| formula | space group | case | method | remark | γ_surf [J/m^2] |
|---|---|---|---|---|---|
| ordered Sc0.5In0.25Al0.25N | P4/mmm, no. 123 | (110) face, 8.9-Å-thick slab | r2SCAN meta-GGA | - | 1.00 |
| SrAgBi | R-3m, no. 166 | (11-20) face, 7.5-Å-thick slab | HSE06 hybrid DFT | doubtful: it includes the strain energy of another functional's geometry | 0.58 |